- bare (101̄0) face of GaN, surface N atom (bonded to 3 Ga, and to Si of the adsorbate; 0.2 Å above the adsorbate-free surface's top heavy atom) beside intact adsorbed Si2Cl6, at a coverage of 1.01/nm²: r²SCAN ΔSCF on r²SCAN+rVV10 geometries (remark: its lab check passed, but had no case like this; partly dissociated, with a bond stretched by over 18%; at best metastable, as a reacted form is lower) core-level N 1s binding energy (from the vacuum level of the adsorbate-free surface, calibrated to one measured line) 402.80 eV, core-level N 1s binding-energy shift (relative to the substrate's own line) 1.01 eV, initial-state part of the N 1s shift (relative to the substrate's own line) 0.91 eV, final-state (screening) part of the N 1s shift (relative to the substrate's own line) 0.10 eV
- am-HfO₂ with a surface OH concentration of 6.7 per nm², N atom (bonded to 2 H and C, and to Hf of the surface) of intact adsorbed MeNH2, at a coverage of 0.84/nm²: r²SCAN ΔSCF on r²SCAN+rVV10 geometries (remark: its lab check passed, but had no case like this; one small patch, and a learned potential made the glass) core-level N 1s binding energy (from the vacuum level of the adsorbate-free surface, calibrated to one measured line) 404.91 eV